Simulation summary

CoFe2Ni3 (P-3m1, No. 164) by r2SCAN => ΔHf 0.00 eV atom⁻¹
Al4S3Se3 (Cm, No. 8) by PET-OMat-S+D3(BJ) (machine-learned potential) => bulk modulus K 38 GPa
Ti4TaRu3Al2 (P4mm) by r2SCAN => density of states within about 0.2 eV of the Fermi energy 0.929 states/eV per atom
GaNi4Zn3 (Pmma, No. 51), neutral Ga-site vacancy, 32-atom supercell by r2SCAN => average displacement of first-nearest-neighbor atoms away from the defect site -0.022 angstrom, largest host-atom relaxation distance 0.081 angstrom
NiS4V2(010) surface (C2/m, No. 12), d_slab = 7.9 Å by HSE06 => workfunction 5.23 eV
Al2CaGa, thin film exposing the (001) face, ~11 Å thick, indexed on the ordered crystal's axes, outermost Al replaced by Sn by r2SCAN => calculated band-gap energy 0.00 eV
BaNiO3 (P6_3mc, No. 186), substitutional Zn impurity at the Ni site, 1 of 6 replaced by PBEsol => total spin moment ms of the cell 1.9 Bohr magnetons, largest local magnetic moment (spin contribution) 0.162 Bohr magnetons
AgBa8Rh3 (R-3m, No. 166), neutral Ag-on-Rh antisite defect, 24-atom cell, chemical potentials of the pure elements by PBEsol => defect formation enthalpy ΔHf -0.01 eV